First-principles data

hexagonal GaN, point defect Nᵢ, charge +2, spin 1/2, about C1 symmetry, nucleus: Ga with 4 N at 1.91 to 1.96 Å, 4.64 Å from the atom with the most spin by DD-PBE0 on HSE06 geometries -> ⁶⁹Ga quadrupole coupling constant -12.1 MHz, site spin magnetisation (Voronoi-cell integration) 0.003 electrons